Task: estimate the r²SCAN result for Ta2GaC (space group R-3m).
Answer: mean atomic volume 14.4 Å³ per atom